Calculated properties

compound & symmetry & case & theory & remark & result \\
\hline
RbHS & R3m & neutral Rb vacancy, 36-atom cell & DFT-PBEsol & doubtful & total spin magnetic moment of the cell 0.288 μ_B; maximum local spin moment 0.009 μ_B \\
LaNbO4 & I41/a & Re substituting for Nb, 1 in 8 & DFT (LDA) & - & total spin magnetic moment of the cell 2.002 μ_B; maximum local spin moment 1.309 μ_B \\
MgCdHg2S4 & I-42m & thallium substituting for cadmium, 1 out of 8 & PBEsol+D3 & doubtful: the moment doesn't fit the electron count, so bands are partly filled on this k-mesh & total spin magnetic moment of the cell 0.750 μ_B; maximum local spin moment 0.167 μ_B \\
Ruddlesden-Popper Ba2ZrO4 & I4/mmm & hafnium substituting for barium, 1 out of 10 & BLYP & doubtful & total spin magnetic moment of the cell 0.029 μ_B \\
Mg4Zn3O7 & R3m & N substituting for O (site 5 of 7), 4.76% N & DFT (r2SCAN) & - & total spin magnetic moment of the cell 1 μ_B; maximum local spin moment 0.442 μ_B \\
Sc2GaAl2N5 & Imm2 & neutral gallium vacancy, 50-atom supercell & SCAN+rVV10 & - & total spin magnetic moment of the cell 2.999 μ_B; maximum local spin moment 0.561 μ_B \\
Li2TeI6 & - & neutral lithium vacancy in a sheet, 63-atom supercell & DFT (LDA) & - & total spin magnetic moment of the cell 1 μ_B; maximum local spin moment 0.104 μ_B \\
CdCoC2O6 & R-3 & neutral fluorine interstitial defect, 40-atom supercell & DFT-PBEsol & - & total spin magnetic moment of the cell 9 μ_B; maximum local spin moment 2.567 μ_B \\
As2SSe2 & C2/m & iodine substituting for selenium (3-fold site), 1 out of 12 & r²SCAN+rVV10 & - & total spin magnetic moment of the cell 1 μ_B; maximum local spin moment 0.166 μ_B \\
YAgZrS4 & Imma & bismuth substituting for sulfur (next to 1 Ag, 2 Y and 1 Zr), 1 out of 16 & DD-PBE0 & doubtful & total spin magnetic moment of the cell 1 μ_B; maximum local spin moment 0.296 μ_B \\
β-Sr2SiO4 & - & iridium substituting for silicon, 1 out of 4 & DFT-PBEsol & - & total spin magnetic moment of the cell 3 μ_B \\
KScIn2Br6 & R3 & Cd substituting for In (site 2 of 2), 1 in 6 & DFT (LDA) & doubtful: the moment doesn't fit the electron count, so bands are partly filled on this k-mesh & total spin magnetic moment of the cell 0.748 μ_B; maximum local spin moment 0.161 μ_B \\
MoTlOI4 & P1 & neutral iodine vacancy (site 2 of 2), 28-atom supercell & DFT (r2SCAN) & not the ground state & total spin magnetic moment of the cell 5 μ_B; maximum local spin moment 0.893 μ_B \\
CuF3 & - & neutral fluorine vacancy in a sheet, 32-atom supercell & DFT-PBEsol & doubtful: two programs disagree under PBEsol & total spin magnetic moment of the cell 15 μ_B; maximum local spin moment 1.098 μ_B \\
ilmenite-type CuVO3 & R-3 & silver substituting for vanadium, 1 out of 8 & DFT (r2SCAN) & doubtful: the moment doesn't fit the electron count, so bands are partly filled on this k-mesh & total spin magnetic moment of the cell 0.891 μ_B; maximum local spin moment 0.495 μ_B \\
MnPdO4 & - & fluorine substituting for oxygen (next to 2 Mn and 1 Pd) in a sheet, 1 out of 24 & DFT-PBEsol & not the ground state & total spin magnetic moment of the cell 17 μ_B; maximum local spin moment 2.492 μ_B \\
CaGa4O7 & C2/c & carbon substituting for oxygen (site 1 of 4), 1 out of 14 & N12 & - & total spin magnetic moment of the cell 2 μ_B; maximum local spin moment 0.845 μ_B \\
Ba3Y2MoO9 & P-3m1 & neutral antisite yttrium on the barium sublattice (site 1 of 2), 30-atom supercell & r²SCAN+rVV10 & - & total spin magnetic moment of the cell 1 μ_B; maximum local spin moment 0.304 μ_B \\
trigonal LiNbO3 & - & silicon substituting for lithium, 25% Si-doped & MS-B86bl & - & total spin magnetic moment of the cell 3.001 μ_B; maximum local spin moment 1.004 μ_B \\
Mg2HfO4 & Fd-3m & N substituting for O, 12.5% N & DFT-PBEsol & - & total spin magnetic moment of the cell 1 μ_B; maximum local spin moment 0.505 μ_B \\
Cu2WO4 & P-1 & calcium substituting for copper (site 1 of 5), 1 out of 8 & DFT-PBEsol & - & total spin magnetic moment of the cell 1 μ_B \\
BaBOF3 & P21/c & S substituting for F (site 1 of 3), 1 in 24 & r²SCAN+rVV10 & doubtful: the cell isn't fully relaxed & total spin magnetic moment of the cell 1 μ_B; maximum local spin moment 0.442 μ_B \\
Bi2Sb2Se3Te3 & C2/m & neutral antimony vacancy, 30-atom supercell & r²SCAN+D3(BJ) & doubtful: the moment doesn't fit the electron count, so bands are partly filled on this k-mesh & total spin magnetic moment of the cell 0.776 μ_B; maximum local spin moment 0.098 μ_B \\
Ba3Sb2O & Pbam & silicon substituting for antimony (site 1 of 2), 1 out of 16 & HISS & - & total spin magnetic moment of the cell 1 μ_B; maximum local spin moment 0.292 μ_B \\
FeCo2PdN & P2/m & arsenic substituting for nitrogen, 1 out of 6 & hybrid DFT (HSE06) & - & total spin magnetic moment of the cell 42.33 μ_B; maximum local spin moment 3.238 μ_B \\
chalcopyrite CuGaSe2 & I-42d & W substituting for Ga, 1 in 8 & DFT-PBEsol & - & total spin magnetic moment of the cell 1.074 μ_B; maximum local spin moment 0.596 μ_B \\
Mg2Zn3Se2Te3 & Cm & indium substituting for zinc (site 1 of 3), 1 out of 9 & hybrid DFT (HSE06) & doubtful & total spin magnetic moment of the cell 0.500 μ_B; maximum local spin moment 0.135 μ_B \\
InGaAl4P6 & P3m1 & neutral phosphorus vacancy (site 4 of 6), 48-atom supercell & RS-DDH & doubtful & total spin magnetic moment of the cell 0.500 μ_B; maximum local spin moment 0.040 μ_B \\
InGa2Al4N7 & R3m & carbon substituting for nitrogen (site 5 of 7), 1 out of 21 & r²SCAN+D3(BJ)-ATM & doubtful: the moment doesn't fit the electron count, so bands are partly filled on this k-mesh & total spin magnetic moment of the cell 0.750 μ_B; maximum local spin moment 0.290 μ_B \\
monoclinic Ag2CO3 & - & nickel substituting for silver, 1 out of 12 & DFT-PBEsol & - & total spin magnetic moment of the cell 1 μ_B; maximum local spin moment 0.729 μ_B \\
In7AlAs5Sb3 & Pm & tin substituting for arsenic (site 1 of 5), 1 out of 10 & DFT (r2SCAN) & doubtful & total spin magnetic moment of the cell 0.259 μ_B; maximum local spin moment 0.055 μ_B \\
scheelite-type YVO4 & - & gadolinium substituting for yttrium, 1 out of 4 & PBEsol+U & - & total spin magnetic moment of the cell 6.999 μ_B; maximum local spin moment 6.848 μ_B \\